DFT results

| formula | symmetry | method | remark | energy of formation [eV/atom] |
|---|---|---|---|---|
| V2Pd3 | I4/mmm | revTPSS | doubtful: it includes the strain energy of another functional's geometry | -0.23 |
| C7H6N4S3 | P-1 | PET-MAD-S 1.6+D3(BJ) (machine-learned potential) | - | 0.08 |